C4H12Si in Pnma; LDA (remark: doubtful: the pseudopotential, basis or grid may have caused an error); calculated E_g^dir 7.202 eV
Ga6PAs5 in #5, uniaxial strain ε = +3% along [100]; MVS; calculated E_g^dir 2.081 eV